When Pb3SnTi2O9 (Cmmm) (at 4.5 GPa) is calculated with LAK (remark: doubtful), the hole effective mass m_h* harmonically averaged over directions is 0.558 m₀.

We ran PET-OMat-S (machine-learned potential) on Cd1 Mg2 Se4 Zn1 (Pm) and found that its V/N is 26.8 Å³ per atom.